Simulation summary

With PBE, we obtain for tetragonal YSi2NbO8 (space group I-4, no. 82) a ΔE_f of -2.8 eV atom⁻¹. Calculations on hexagonal KHgSb (space group P63mc, no. 186) with PET-OMAD-S (machine-learned potential) yield a ΔE_f of -0.3 eV atom⁻¹. Calculations on rhombohedral Ti4Pt3NiGe4 (space group R3m, no. 160) with SCAN yield a ΔE_f of -1.1 eV atom⁻¹. Calculations on monoclinic Mn3NiP4O16 (space group Pm, no. 6) with PBE+U yield a ΔE_f of -2.3 eV atom⁻¹. Calculations on orthorhombic CoPdNi2 (space group Pmm2, no. 25) with PBEsol yield a ΔE_f of 0.1 eV atom⁻¹. Calculations on μ-Nb7Co6 with MACE-MPA-0 (machine-learned potential) yield a ΔE_f of -0.2 eV atom⁻¹. With LDA, we obtain for CdZn3Se2Te2 (space group Pm) (remark: doubtful: it includes the strain energy of another functional's geometry) a ΔE_f of -0.5 eV atom⁻¹. With AM05, we obtain for Li2MnV3O8 (space group P63mc) (remark: doubtful: it includes the strain energy of another functional's geometry) a ΔE_f of -2.1 eV atom⁻¹. With PBE, we obtain for orthorhombic Nb3CN2 (space group Pmmn, no. 59) a ΔE_f of -0.9 eV atom⁻¹. Calculations on orthorhombic SrIn2Al2 (space group Imm2, no. 44) with PBE+D3 yield a ΔE_f of -0.3 eV atom⁻¹. Calculations on orthorhombic indium oxide (In2O3) (space group Pbcn, no. 60) with r²SCAN+D3(BJ) (remark: doubtful: it includes the strain energy of another functional's geometry) yield a ΔE_f of -1.9 eV atom⁻¹. Experiment gives In2O3 (Ia-3) a formation enthalpy of -930.9 kJ/mol (298 K). With PBEsol, we obtain for trigonal AgCuIn (space group P3m1, no. 156) a ΔE_f of 0.1 eV atom⁻¹. With PBE+U, we obtain for hexagonal Cs2RbMn2F9 (space group P63/mmc, no. 194) a ΔE_f of -2.9 eV atom⁻¹. With MACE-MPA-0 (machine-learned potential), we obtain for cubic NaBaZrBiO6 (space group F-43m, no. 216) a ΔE_f of -2.3 eV atom⁻¹. With SevenNet-0 (machine-learned potential), we obtain for tetragonal Rb3K3Cu2O2 (space group P-4m2, no. 115) a ΔE_f of -0.4 eV atom⁻¹. With PET-OMat-S (machine-learned potential), we obtain for orthorhombic PbSi5C4Ge2 (space group Pmm2, no. 25) a ΔE_f of 0.4 eV atom⁻¹. With SevenNet-0 (machine-learned potential), we obtain for InHF (space group F-43m) a ΔE_f of -0.7 eV atom⁻¹. With PW91, we obtain for orthorhombic InGaAlP3 (space group Imm2, no. 44) (remark: doubtful: it includes the strain energy of another functional's geometry) a ΔE_f of -0.4 eV atom⁻¹. With LDA, we obtain for NbPt2Al3 (space group Pmc21) a ΔE_f of -0.7 eV atom⁻¹. Calculations on tetragonal Ca2CoO2Cl2 (space group I4/mmm, no. 139) with PBEsol yield a ΔE_f of -2.1 eV atom⁻¹. Calculations on Mg3ZnS4 (space group P-6m2) with PBEsol yield a ΔE_f of -1.2 eV atom⁻¹. Calculations on WHfS4 (space group P-6m2) with SevenNet-l3i5 (machine-learned potential) (remark: doubtful: it includes the strain energy of another functional's geometry) yield a ΔE_f of -1.0 eV atom⁻¹. With PBEsol, we obtain for tetragonal BaPbZr2O6 (space group P4/mmm, no. 123) a ΔE_f of -2.9 eV atom⁻¹. With LDA, we obtain for monoclinic Hf2TiMoSi2 (space group P21/m, no. 11) (remark: doubtful: it includes the strain energy of another functional's geometry) a ΔE_f of -0.7 eV atom⁻¹.